{"compound": "ZnGaAsS", "space_group": "R3m, No. 160", "method": "Boltzmann equation in r²SCAN", "share of the lattice thermal conductivity that is tunnelling between modes at 300 K by the Boltzmann equation in r2SCAN [%]": 0.54, "ratio of the best direction's lattice thermal conductivity to the worst's at 300 K by the Boltzmann equation in r2SCAN": 1.02, "lattice thermal conductivity in its worst direction at 300 K by the Boltzmann equation in r2SCAN [W/(m K)]": 19.94, "mean width of the phonons, as a share of their frequency, at 300 K by the Boltzmann equation in r2SCAN [%]": 1.42, "mean lattice thermal conductivity at 300 K by the Boltzmann equation in r2SCAN [W/(m K)]": 20.26}
{"compound": "gamma-Sr₂GeSe₄", "method": "Boltzmann equation in r²SCAN+rVV10", "share of the lattice thermal conductivity that is tunnelling between modes at 300 K by the Boltzmann equation in r2SCAN [%]": 27.00, "ratio of the best direction's lattice thermal conductivity to the worst's at 300 K by the Boltzmann equation in r2SCAN": 1.08, "lattice thermal conductivity in its worst direction at 300 K by the Boltzmann equation in r2SCAN [W/(m K)]": 0.59, "mean width of the phonons, as a share of their frequency, at 300 K by the Boltzmann equation in r2SCAN [%]": 3.50, "mean lattice thermal conductivity at 300 K by the Boltzmann equation in r2SCAN [W/(m K)]": 0.61}
{"compound": "InV₂O₅", "space_group": "Cmcm, No. 63", "method": "Boltzmann equation in r²SCAN", "share of the lattice thermal conductivity that is tunnelling between modes at 300 K by the Boltzmann equation in r2SCAN [%]": 10.76, "mean width of the phonons, as a share of their frequency, in r2SCAN at 300 K [%]": 3.5}
{"compound": "MgCdZn₂S₄", "space_group": "I4̄2m, No. 121", "method": "Boltzmann equation in r²SCAN+rVV10", "share of the lattice thermal conductivity that is tunnelling between modes at 300 K by the Boltzmann equation in r2SCAN [%]": 1.09, "ratio of the lattice thermal conductivity in r2SCAN with dispersion forces at 300 K in the best direction to that in the worst": 1.17, "lattice thermal conductivity in r2SCAN with dispersion forces at 300 K in the worst direction [W/(m K)]": 9.64, "mean width of the phonons, as a share of their frequency, in r2SCAN with dispersion forces at 300 K [%]": 1.3, "mean lattice thermal conductivity at 300 K by the Boltzmann equation in r2SCAN [W/(m K)]": 10.74}
{"compound": "MgCd2Se2S", "space_group": "Cmc21", "method": "Boltzmann equation in r²SCAN+rVV10", "share of the lattice thermal conductivity that is tunnelling between modes at 300 K by the Boltzmann equation in r2SCAN [%]": 2.22, "ratio of the best direction's lattice thermal conductivity to the worst's at 300 K by the Boltzmann equation in r2SCAN": 1.14, "lattice thermal conductivity in its worst direction at 300 K by the Boltzmann equation in r2SCAN [W/(m K)]": 3.89, "mean width of the phonons, as a share of their frequency, at 300 K by the Boltzmann equation in r2SCAN [%]": 1.76, "mean lattice thermal conductivity at 300 K by the Boltzmann equation in r2SCAN [W/(m K)]": 4.15}
{"compound": "MgGa2SiN4", "space_group": "I-42m", "method": "Boltzmann equation in r²SCAN", "share of the lattice thermal conductivity that is tunnelling between modes at 300 K by the Boltzmann equation in r2SCAN [%]": 0.16, "ratio of the best direction's lattice thermal conductivity to the worst's at 300 K by the Boltzmann equation in r2SCAN": 1.10, "lattice thermal conductivity in its worst direction at 300 K by the Boltzmann equation in r2SCAN [W/(m K)]": 80.91, "mean width of the phonons, as a share of their frequency, at 300 K by the Boltzmann equation in r2SCAN [%]": 0.37, "mean lattice thermal conductivity in r2SCAN at 300 K [W/(m K)]": 86.3}
{"compound": "SrB₂O₄", "space_group": "Pbcn, No. 60", "method": "Boltzmann equation in r²SCAN", "share of the lattice thermal conductivity that is tunnelling between modes at 300 K by the Boltzmann equation in r2SCAN [%]": 6.82, "ratio of the best direction's lattice thermal conductivity to the worst's at 300 K by the Boltzmann equation in r2SCAN": 4.44, "lattice thermal conductivity in r2SCAN at 300 K in the worst direction [W/(m K)]": 2.11, "mean width of the phonons, as a share of their frequency, at 300 K by the Boltzmann equation in r2SCAN [%]": 4.03, "mean lattice thermal conductivity at 300 K by the Boltzmann equation in r2SCAN [W/(m K)]": 4.64}
{"compound": "MgZr4O9", "space_group": "C2/m", "method": "Boltzmann equation in r²SCAN", "share of the lattice thermal conductivity that is tunnelling between modes at 300 K by the Boltzmann equation in r2SCAN [%]": 12.26, "mean width of the phonons, as a share of their frequency, at 300 K by the Boltzmann equation in r2SCAN [%]": 2.53, "mean lattice thermal conductivity at 300 K by the Boltzmann equation in r2SCAN [W/(m K)]": 6.49, "mean lattice thermal conductivity in r2SCAN at 300 K in grains of 20 nm [W/(m K)]": 3.46}